Crystal	System	Method	Remark	Standard Gibbs energy change at 25 °C [kJ/mol]
aqueous conversion of [Pd(C2H7NO)(H2O)2]²⁺ (square planar, singlet, ligand bound by 1 alcohol OH and 1 amine N, protonated at coordinated alcohol O) to [Pd(C2H7NO)(H2O)3]²⁺ (square planar, singlet, ligand bound by 1 amine N, protonated at alcohol O)	balanced by liquid water; ligand, in any protonation state: ethanolamine	r²SCAN-D4/SMD//B3LYP-D4 with no outer waters	not checked against measurements	5.1
the aqueous conversion of [Bi(NH3)6(H2O)]³⁺ (capped octahedral, singlet) to [Bi(NH3)6]³⁺ (octahedral, singlet)	balanced by liquid water	ωB97M-V/SMD//B3LYP-D4 with no outer waters	not checked against measurements	-1.2